r2SCAN run on OsBe (Pm-3m) finished: density = 15.29 g/cm³, energy above competing phases = 261 meV/atom, cohesive energy = 5.97 eV/atom, states at Fermi level = 0.71 per eV per atom
PBE run on ScCuSi (Pnma) finished: density = 4.80 g/cm³, energy above competing phases = 8 meV/atom, cohesive energy = 4.73 eV/atom, states at Fermi level = 0.34 per eV per atom [expt.: density = 4.81 g/cm³ (TiNiSi type, X-ray density, X-ray diffraction)]